{"compound": "(100) AlSF surface", "space_group": "P4_2/mmc", "method": "DFT-PBEsol", "surface formation energy [J/m^2]": 0.76}
{"compound": "(111) MgPdIn surface", "space_group": "F-43m", "method": "DFT (r2SCAN)", "surface formation energy [J/m^2]": 0.83}
{"compound": "(121) CuReO4 surface", "space_group": "Cmcm", "method": "r2SCAN+U+rVV10", "surface formation energy [J/m^2]": 0.46}
{"compound": "(111) Zr3Se surface", "space_group": "P4_2/n", "method": "DFT (r2SCAN)", "surface formation energy [J/m^2]": 1.47}
{"compound": "(12-1) BeV2O4 surface", "space_group": "P2_1/c", "method": "r2SCAN+U", "remark": "may be polar", "surface formation energy [J/m^2]": 1.79}
{"compound": "(110) half-Heusler HfIrAs surface", "method": "DFT (r2SCAN)", "surface formation energy [J/m^2]": 1.85}
{"compound": "CaCuAl", "space_group": "Imma", "system": "(100) surface", "method": "DFT (r2SCAN)", "surface formation energy [J/m^2]": 0.95}
{"compound": "(10-10) alpha-quartz BeF2 surface", "method": "r2SCAN+rVV10", "surface formation energy [J/m^2]": 1.03}